Calculated properties

r2SCAN+rVV10 predicts that perovskite BaZrO3 with 1 Y for Zr and 1 Ta for Zr in 8 formula units (lowest arrangement found, stress-free, space group P4/m, pseudocubic axes a ≤ b ≤ c) (remark: not checked against measurements) has a cell length a of 4.190 Å, a lattice parameter b of 4.190 Å, a unit-cell edge length c of 4.214 Å, a cell volume divided by the number of formula units of 74.00 Å³ and a mean octahedron–anion–octahedron bond angle of 173.6 °.

HSE06 predicts that ZnS (wurtzite), Cd content 33.3% of cation sites (cell and ions relaxed to zero stress, single Zn32Cd16S48 SQS cell) (remark: not checked against measurements) has an a-axis lattice parameter of 3.943 Å and a cell parameter c of 6.441 Å.

r2SCAN+rVV10 predicts that layered hexagonal GaN alloyed with Mg and Zr (16.7% and 16.7% of the cation sublattice, respectively), flat layers imposed (-2% biaxial strain relative to the wurtzite phase's (0001) plane, one Ga32Mg8Zr8N48 SQS cell) (remark: not checked against measurements) has an a-axis lattice parameter of 3.221 Å and a cell parameter c of 5.110 Å.

r2SCAN+rVV10 predicts that MgO:Be (rock salt, 8 Be_Mg in 16 f.u.) (most stable configuration found, fully relaxed, I41/a symmetry, pseudocubic a ≤ b ≤ c) (remark: not checked against measurements; the rock-salt cell is probably only metastable; the rock-salt cell is far from its ideal form) has a cell length a of 3.963 Å, a lattice parameter b of 4.281 Å, a unit-cell edge length c of 4.281 Å and a cell volume divided by the number of formula units of 18.15 Å³.

LDA predicts that a (111)-stacked superlattice of perovskite-structured SrZrO3 and BaZrO3 (3/1 cation monolayers per period, unstressed, P21 phase, a ≤ b ≤ c in pseudocubic notation) (remark: not checked against measurements) has a cell length a of 4.069 Å, a lattice parameter b of 4.084 Å, a unit-cell edge length c of 4.084 Å, a cell volume divided by the number of formula units of 67.87 Å³, a mean octahedron–anion–octahedron bond angle of 157.5 ° and a largest deviation of α, β or γ from 90° of 0.3 °.

LDA gives zinc blende ZnO with Se on 8.33% of the anion sites (stress-free, Zn48O44Se4 cell) (remark: not checked against measurements) an a-axis lattice parameter of 4.572 Å.

PBEsol predicts that Y/V co-substituted anatase TiO2 with 1 Y and 1 V on the Ti sublattice per 16 f.u. (lowest-energy config. found, stress σ = 0, s.g. P1, ideal anatase axes a ≤ b) (remark: not checked against measurements) has a cell length a of 3.778 Å, a lattice parameter b of 3.793 Å, a unit-cell edge length c of 9.733 Å, a cell volume divided by the number of formula units of 34.87 Å³ and a largest deviation of α, β or γ from 90° of 0.6 °.

r2SCAN+rVV10 predicts that layered hexagonal (held flat) Al0.75Sc0.25N with Ca on 8.33% of the cation sites and Ti on 8.33% of the cation sites (stress-free, one quasi-random Al28Sc12Ti4Ca4N48 cell) (remark: not checked against measurements) has an a-axis lattice parameter of 3.465 Å and a cell parameter c of 4.329 Å.

PBEsol gives polar orthorhombic (Pca21) ZrO2 with Y on 12.5% of the cation sites and compensating vacancies on 3.12% of the O sites ((001) layer biaxially strained by -2%, one Zr28Y4O62 quasirandom cell, no configurational averaging) (remark: not checked against measurements; a more distorted form of the stress-free polar phase is lower) an a-axis lattice parameter of 5.163 Å, a lattice constant b of 4.988 Å and a cell parameter c of 5.213 Å.

PBEsol predicts that (Sr, Ti)-codoped AlN in the rocksalt structure (12.5% and 12.5% of cation sites, respectively) (cell and ions relaxed to zero stress, single Al36Sr6Ti6N48 SQS cell) (remark: not checked against measurements) has an a-axis lattice parameter of 4.303 Å.

r2SCAN gives layered hexagonal AlN alloyed with Ga and Lu (16.7% and 16.7% of the cation sublattice, respectively), flat layers imposed (cell and ions relaxed to zero stress, single Al32Ga8Lu8N48 SQS cell) (remark: not checked against measurements) an a-axis lattice parameter of 3.397 Å and a cell parameter c of 4.379 Å.

PBEsol predicts that perovskite-phase CaTiO3 with Pb occupying 4 of the Ca sites in 8 formula units (single SQS, zero stress, space group P42mc, pseudocubic axes a ≤ b ≤ c) (remark: not checked against measurements; functionals give different forms of the perovskite cell) has a cell length a of 3.798 Å, a lattice parameter b of 3.798 Å, a unit-cell edge length c of 4.228 Å and a cell volume divided by the number of formula units of 60.99 Å³.

LDA gives perovskite-phase CaTiO3 with Cd occupying 1 of the Ca sites in 8 formula units (no residual stress, S.G. Pm, a ≤ b ≤ c in the pseudocubic frame) (remark: not checked against measurements) a cell length a of 3.760 Å, a lattice parameter b of 3.768 Å, a unit-cell edge length c of 3.771 Å and a cell volume divided by the number of formula units of 53.40 Å³.

LDA predicts that layered hexagonal AlN alloyed with Be and Si (8.33% and 8.33% of the cation sublattice, respectively), flat layers imposed (cell and ions relaxed to zero stress, single Al40Be4Si4N48 SQS cell) (remark: not checked against measurements) has an a-axis lattice parameter of 3.226 Å and a cell parameter c of 4.125 Å.

LDA gives Mg-doped zincblende AlN (18.8% cation substitution) with charge-compensating vacancies on 6.25% of the N sites (cell and ions relaxed to zero stress, single Al39Mg9N45 SQS cell) (remark: not checked against measurements) an a-axis lattice parameter of 4.426 Å.

r2SCAN predicts that zinc blende ZnO with In on 8.33% of the cation sites and compensating vacancies on 4.17% of the cation sites (stress-free, one quasi-random Zn42In4O48 cell) (remark: not checked against measurements) has an a-axis lattice parameter of 4.569 Å.

r2SCAN+rVV10 gives Sr/Nb co-substituted Pca2₁ ZrO2 (Sr on 3.12% of cation sites, Nb on 6.25% of cation sites) (cell and ions relaxed to zero stress, single Zr29Nb2SrO64 SQS cell) (remark: not checked against measurements) an a-axis lattice parameter of 5.279 Å, a lattice constant b of 5.066 Å and a cell parameter c of 5.092 Å.

LDA gives rock salt ZnO with Hf on 2.08% of the cation sites and compensating vacancies on 2.08% of the cation sites (stress-free, one quasi-random Zn46HfO48 cell) (remark: not checked against measurements) an a-axis lattice parameter of 4.221 Å.

r2SCAN+rVV10 predicts that (Li, Ga)-codoped ZnO in the rocksalt structure (16.7% and 16.7% of cation sites, respectively) (cell and ions relaxed to zero stress, single Zn32Li8Ga8O48 SQS cell) (remark: not checked against measurements) has an a-axis lattice parameter of 4.213 Å.

r2SCAN predicts that layered hexagonal AlN alloyed with Be and Hf (8.33% and 8.33% of the cation sublattice, respectively), flat layers imposed (cell and ions relaxed to zero stress, single Al40Be4Hf4N48 SQS cell) (remark: not checked against measurements) has an a-axis lattice parameter of 3.301 Å and a cell parameter c of 4.241 Å.

r2SCAN+rVV10 gives rutile TiO2 with 2 Ti replaced by Mg and 4 by Sb in a supercell of 12 formula units (lowest arrangement found, stress-free, space group Pmmn, the ideal rutile cell's axes a ≤ b) (remark: not checked against measurements) a cell length a of 4.623 Å, a lattice parameter b of 4.623 Å, a unit-cell edge length c of 3.043 Å, a cell volume divided by the number of formula units of 32.52 Å³ and a largest deviation of α, β or γ from 90° of 0.5 °.

PBEsol gives perovskite-phase SrHfO3 with C occupying 1 of the Hf sites in 8 formula units (stress-free cell, P1, pseudocubic setting with a ≤ b ≤ c) (remark: not checked against measurements) a cell length a of 4.062 Å, a lattice parameter b of 4.063 Å, a unit-cell edge length c of 4.079 Å, a cell volume divided by the number of formula units of 67.30 Å³, a mean octahedron–anion–octahedron bond angle of 154.7 ° and a largest deviation of α, β or γ from 90° of 1.0 °.

PBEsol predicts that wurtzite Zn0.67Mg0.33O with Sc on 8.33% of the cation sites and compensating vacancies on 4.17% of the cation sites (stress-free, one quasi-random Zn26Mg16Sc4O48 cell) (remark: not checked against measurements) has an a-axis lattice parameter of 3.299 Å and a cell parameter c of 5.020 Å.

PBEsol gives ZnS (wurtzite), Ca content 8.33% of cation sites (cell and ions relaxed to zero stress, single Zn44Ca4S48 SQS cell) (remark: not checked against measurements) an a-axis lattice parameter of 3.844 Å and a cell parameter c of 6.236 Å.